Computed values

At the r2SCAN meta-GGA level, Ir3MnV2 (space group Cmmm) shows a R(450 nm) of 64 %, a R(550 nm) of 63 %, a R(633 nm) of 62 % and a R(650 nm) of 62 %.

According to r2SCAN+U, Ba2F6Ni (space group P-3m1) has a minimum nickel–fluorine bond distance d_min of 2.01 angstrom and a minimum barium–fluorine bond distance d_min of 2.77 angstrom.